| compound | system | functional | remark | Fermi contact term for ⁶⁹Ga [MHz] | anisotropic part (A∥ − a_iso)/2 of the ⁶⁹Ga hyperfine interaction [MHz] |
|---|---|---|---|---|---|
| GaN | complex formed by a vacant Ga site and a H interstitial, charge +1, spin 3/2, about Cs symmetry, nucleus: Ga with 4 N at 1.93 to 1.95 Å, 1.94 Å from the atom with the most spin | HSE | a state with opposed spins is lower; the ground state is unsure; the isotropic part lacks core polarization | -33.0 | -0.22 |